Compound & Case & Method & Remark & Result \\
\hline
inward hopping of O at the Si termination of NbSi$_2$(10$\bar{1}$2) & 9.8 oxygen adatoms per square nanometer (10 per cell), all left on the surface but the most weakly bound, which moves from its best surface site to its best buried site no deeper than 2.15 Å & RPBE + harmonic transition-state theory on rescaled rev-vdW-DF2 geometries and vibrations & not checked against measurements; the layer reconstructs the surface, and other reconstructions may be lower; metastable, as a structure with one of the layer's atoms under the surface lies lower; the saddle leads to a state with another adatom moved & log10 of the rate coefficient in 1/s at 200 °C -10.2; log10 of the rate coefficient in 1/s at 300 °C -6.2; log10 of the rate coefficient in 1/s at 400 °C -3.3 \\
amorphous indium-zinc oxide (1:5 In:Zn) & O atom (bonded to 2 In and 2 Zn; 3.11 Å from the defect) at an O vacancy with one H 2.6 Å away (charge +1; as H on metal; the missing O was bonded to 1 In and 3 Zn; the metals nearest to the vacant site are Zn at 2.4 Å, Zn at 2.6 Å, Zn at 2.7 Å, In at 2.9 Å and Zn at 3.1 Å) & HSE06 on r²SCAN geometries & such values missed their lab check; a learned potential made the glass; includes a lasting rearrangement of the glass & NQCC C_Q for ¹⁷O 2.37 MHz \\